Simulation summary

Calculations on a W atom (in C8H18N2W; bonded to 2 N, and to 2 O of the surface) of the adsorbed product of the step O-H* + O-W(NtBu)2(NMe2)* → (O)2W(NtBu)2* + HNMe2 (earlier: W(NtBu)2(NMe2)2 binds at O-H and loses NMe2 as HNMe2) on amorphous SiO2 with 4.1 OH per nm² (coverage 0.69 per nm²) with r²SCAN+rVV10 (remark: one small patch, and a learned potential made the glass; the surface is metastable, as it has a lower form; the product may have lower forms) yield a min. W-N bond distance of 1.74 angstrom, a length of the longest tungsten–nitrogen bond of 1.75 angstrom, a smallest r(W–O) to a substrate atom of 1.95 angstrom, a maximum W–O bond distance to the substrate of 1.96 angstrom and a height h above the top non-H atom of the adsorbate-free slab of 0.0 angstrom.